Task: estimate the r2SCAN meta-GGA result for orthorhombic Mg$_{14}$CrAl intermetallic (Amm2, no. 38).
Answer: mean Bader basin volume (Mg) 13.0 Å³, mean Bader basin volume (Cr) 50.1 Å³ and mean Bader basin volume (Al) 52.7 Å³

Q: What does r2SCAN+U give for Mn2Am3Sb3O14 (R-3m)?
A: The mean Bader basin volume (Mn) is 10.6 Å³, the mean Bader basin volume (Am) is 17.3 Å³, the mean Bader basin volume (Sb) is 9.0 Å³ and the mean Bader basin volume (O) is 13.1 Å³.

Q: What does r2SCAN+rVV10 give for BaTi8S16 (P-3m1)?
A: The mean Bader basin volume (Ba) is 29.8 Å³, the mean Bader basin volume (Ti) is 8.8 Å³ and the mean Bader basin volume (S) is 26.2 Å³.

Task: estimate the r2SCAN meta-GGA result for orthorhombic Y$_{7}$Pt$_{2}$Bi$_{2}$ intermetallic (Imm2, no. 44).
Answer: mean Bader basin volume (Y) 19.5 Å³, mean Bader basin volume (Pt) 42.5 Å³ and mean Bader basin volume (Bi) 44.3 Å³

Q: What does r2SCAN+rVV10 give for orthorhombic potassium zinc gold telluride KZnAuTe$_{2}$ (Cmme, no. 67)?
A: The mean Bader basin volume (K) is 24.9 Å³, the mean Bader basin volume (Zn) is 15.9 Å³, the mean Bader basin volume (Au) is 29.5 Å³ and the mean Bader basin volume (Te) is 43.2 Å³.

Task: estimate the r2SCAN meta-GGA result for orthorhombic magnesium palladium arsenide Mg$_{3}$Pd$_{2}$As$_{2}$ (Pbcm, no. 57).
Answer: mean Bader basin volume (Mg) 6.2 Å³, mean Bader basin volume (Pd) 24.1 Å³ and mean Bader basin volume (As) 28.0 Å³

Q: What does r2SCAN meta-GGA give for Hf8C2N3 (C2/m)?
A: The mean Bader basin volume (Hf) is 15.6 Å³, the mean Bader basin volume (C) is 14.0 Å³ and the mean Bader basin volume (N) is 12.1 Å³.

Task: estimate the r2SCAN meta-GGA result for LaMgIn5 (P4/mmm).
Answer: mean Bader basin volume (La) 24.0 Å³, mean Bader basin volume (Mg) 6.8 Å³ and mean Bader basin volume (In) 31.6 Å³

Task: estimate the r2SCAN+rVV10 result for orthorhombic cesium magnesium plutonium sulfide CsMgPuS$_{3}$ (Cmcm, no. 63).
Answer: mean Bader basin volume (Cs) 38.6 Å³, mean Bader basin volume (Mg) 6.0 Å³, mean Bader basin volume (Pu) 20.7 Å³ and mean Bader basin volume (S) 36.2 Å³

Task: estimate the r2SCAN meta-GGA result for La6C2NF3 (C2/m).
Answer: mean Bader basin volume (La) 22.8 Å³, mean Bader basin volume (C) 18.3 Å³, mean Bader basin volume (N) 15.6 Å³ and mean Bader basin volume (F) 13.6 Å³

Task: estimate the r2SCAN meta-GGA result for orthorhombic Ca$_{2}$Au$_{5}$Zn$_{5}$ intermetallic (Pmmm, no. 47).
Answer: mean Bader basin volume (Ca) 14.2 Å³, mean Bader basin volume (Au) 23.3 Å³ and mean Bader basin volume (Zn) 15.8 Å³

Q: What does r2SCAN meta-GGA give for tetragonal BaLa$_{8}$Co$_{4}$ intermetallic (I4/m, no. 87)?
A: The mean Bader basin volume (Ba) is 44.5 Å³, the mean Bader basin volume (La) is 33.0 Å³ and the mean Bader basin volume (Co) is 26.6 Å³.